DFT results

tetragonal Mg2 O1 S1 in P4/mmm, +1% biaxial strain in (001), no Poisson relaxation by GGA-PBEsol -> mean distance to the closest neighbouring atom 2.378 angstrom, distance from sulfur to the closest atom in its first coordination shell 2.378 angstrom, distance from sulfur to the furthest atom in its first coordination sphere 2.429 angstrom
hexagonal Ge1 Pt2 in P63/mmc, in the Co2Ge lattice by GGA-PBE -> mean distance to the closest neighbouring atom 2.371 angstrom, avg. 1NN shell distance (Pt site) 2.566 angstrom
monoclinic Al5 As6 In1 in Cm, in the InAl5P6 lattice by GGA-PBE -> mean distance to the closest neighbouring atom 2.396 angstrom, ⟨d⟩ from the As site to its 4 NNs 2.417 angstrom
orthorhombic C1 N1 Nb1 Ta1 in Pmm2, in the TaWCN lattice by GGA-PBE -> mean distance to the closest neighbouring atom 2.221 angstrom, ⟨d⟩ from the Nb site to its 6 NNs 2.225 angstrom